Calculations on a lone Mn adatom at a square-microfaceted A step on Pt(111) with transition-state theory on PBEsol (remark: the same calculation in r2SCAN+rVV10 missed its lab check on barriers; the prefactor is assumed, and may be tenfold off) yield a single-path rate of adatom descent at the step via atomic exchange at 25 °C of 47000 s⁻¹, a single-path rate of adatom descent at the step via atomic exchange at 100 °C of 1.7e+06 s⁻¹, a single-path rate of adatom descent at the step via atomic exchange at 250 °C of 9.8e+07 s⁻¹ and a single-path rate of adatom descent at the step via atomic exchange at 400 °C of 9.4e+08 s⁻¹. Calculations on a lone Ti adatom on stepped Cu(111) at the B step (triangular microfacet) with transition-state theory on PBEsol with r2SCAN+rVV10's prefactor (remark: the same calculation in r2SCAN+rVV10 missed its lab check on barriers; the prefactor is assumed, and may be tenfold off) yield a single-path rate of adatom descent at the step via atomic exchange at 25 °C of 7.8e+10 s⁻¹. Calculations on a lone Cr adatom on stepped Pd(111) at the B step (triangular microfacet) with transition-state theory on RPBE with PBEsol's prefactor (remark: the same calculation in r2SCAN+rVV10 missed its lab check on barriers; the adatom is metastable, as it's lower once it enters or rearranges the surface; the slab's magnetism may be an artefact; the prefactor is assumed, and may be tenfold off) yield a single-path rate of adatom descent at the step via atomic exchange at 25 °C of 9.9e+09 s⁻¹, a single-path rate of adatom descent at the step via atomic exchange at 100 °C of 2.9e+10 s⁻¹ and a single-path rate of adatom descent at the step via atomic exchange at 250 °C of 1e+11 s⁻¹. Calculations on a lone Mn adatom at a square-microfaceted A step on Au(111) with transition-state theory on RPBE with r2SCAN+rVV10's prefactor (remark: the same calculation in r2SCAN+rVV10 missed its lab check on barriers; the prefactor is assumed, and may be tenfold off; only a scale, as the barrier is under 3 kT) yield a single-path rate of adatom descent at the step via atomic exchange at 25 °C of 1.4e+12 s⁻¹, a single-path rate of adatom descent at the step via atomic exchange at 100 °C of 1.4e+12 s⁻¹, a single-path rate of adatom descent at the step via atomic exchange at 250 °C of 1.5e+12 s⁻¹ and a single-path rate of adatom descent at the step via atomic exchange at 400 °C of 1.5e+12 s⁻¹. Calculations on a lone Bi adatom at a square-microfaceted A step on Hf(0001) with transition-state theory on RPBE with PBEsol's prefactor (remark: the same calculation in r2SCAN+rVV10 missed its lab check on barriers; the slab's magnetism may be an artefact; the prefactor is assumed, and may be tenfold off) yield a single-path rate of adatom descent at the step via atomic exchange at 25 °C of 260 s⁻¹, a single-path rate of adatom descent at the step via atomic exchange at 100 °C of 22000 s⁻¹, a single-path rate of adatom descent at the step via atomic exchange at 250 °C of 3.3e+06 s⁻¹ and a single-path rate of adatom descent at the step via atomic exchange at 400 °C of 5.5e+07 s⁻¹. With transition-state theory on RPBE with r2SCAN+rVV10's prefactor, we obtain for a Rh monomer at a close-packed step on Ag(100) (remark: the same calculation in r2SCAN+rVV10 missed its lab check on barriers; the adatom is metastable, as it's lower once it enters or rearranges the surface; the prefactor is assumed, and may be tenfold off) a single-path rate of adatom descent at the step via atomic exchange at 25 °C of 8.4e+07 s⁻¹, a single-path rate of adatom descent at the step via atomic exchange at 100 °C of 7.2e+08 s⁻¹, a single-path rate of adatom descent at the step via atomic exchange at 250 °C of 8.4e+09 s⁻¹ and a single-path rate of adatom descent at the step via atomic exchange at 400 °C of 3.3e+10 s⁻¹. Calculations on a single Zr adatom at a close-packed step of fcc Co(100) with transition-state theory on RPBE (remark: the same calculation in r2SCAN+rVV10 missed its lab check on barriers; the prefactor is assumed, and may be tenfold off) yield a single-path rate of adatom descent at the step via atomic exchange at 25 °C of 10000 s⁻¹, a single-path rate of adatom descent at the step via atomic exchange at 100 °C of 450000 s⁻¹, a single-path rate of adatom descent at the step via atomic exchange at 250 °C of 3.4e+07 s⁻¹ and a single-path rate of adatom descent at the step via atomic exchange at 400 °C of 3.7e+08 s⁻¹.